According to r2SCAN meta-GGA, tetragonal TiNi2Cu in P4/mmm has a DOS within ~0.2 eV of EF of 0.353 states/eV per atom and a Fermi velocity averaged over the Fermi surface of 4.670 10⁵ m/s.